Calculated properties

Within r2SCAN+U+rVV10, Ag2NiBr6 [P21/c] is found to have a mean Bader basin volume (Ag) of 17.7 Å³, a mean Bader basin volume (Ni) of 11.3 Å³ and a mean Bader basin volume (Br) of 31.3 Å³.
Bi2SbSe3 [P-3m1] was studied in r2SCAN+rVV10, where its mean Bader basin volume (Bi) equals 24.4 Å³, its mean Bader basin volume (Sb) equals 33.0 Å³ and its mean Bader basin volume (Se) equals 31.8 Å³.